First-principles data

1. freestanding (001)-oriented HfO2 thin film 6 cation layers thick, cut from the ferroelectric orthorhombic Pca2_1 phase, polar axis c, 1×2 cell, with 2 × (OH⁻ added on the positive face and H⁺ added on the negative face), doped with 2 Sm for Hf and 1 O vacancy per 52 Å² cell, dopants in the outermost cation layer at the polarization's negative face: r2SCAN+rVV10 (remark: this method missed its lab check; the doped film is only metastable with the dopants in the middle) segregation energy from the film's middle (negative if favorable) -0.490 eV per Sm
2. the gas-phase dissociation MoO2(NH2)2⁻ → MoO2(NH2)⁻ + NH2: ωB97M-V//ωB97X-D3(BJ) (remark: not checked against measurements) E_diss at 0 K 3.20 eV
3. a-InGaZnO (In:Ga:Zn = 4:2:3), O atom (neighbours Ga at 1.81 Å (which has 4 O), Zn at 1.92 Å (4 O), In at 2.23 Å (5 O); 3.45 Å from the defect) at an O vacancy (charge 0; the missing O was bonded to 2 In and 2 Zn; nearest metals In at 1.7 Å, In at 2.2 Å, Zn at 2.2 Å, Zn at 2.6 Å and In at 3.4 Å): r²SCAN (remark: such values missed their lab check; a learned potential made the glass) ¹⁷O quadrupolar coupling constant C_Q 5.13 MHz, η (EFG) 0.15
4. originally adsorbate-free Ge(100) with buckled dimer rows in p(2×2) order, with 1.6 HCl nm⁻² added by adsorption, removal of one surface atom as GeCl(g), 1.28 nm² cell: RPBE//r2SCAN+rVV10 (remark: not checked against measurements; an upper bound) energy cost of removal at the easiest site found, with any ligands abstracted from the surface 3.62 eV